| Crystal | Symmetry | Functional | Volume [Å³ per atom] |
|---|---|---|---|
| ordered In0.5Al0.5Se | C2/m, no. 12 | PET-OMAD-S (machine-learned potential) | 28.3 |
| AuInSTe | Cc | sX-LDA | 27.9 |
| MoSi | P213, no. 198 | PBEsol | 14.1 |
| In2AlNAs2 | P3m1 | PBEsol | 21.8 |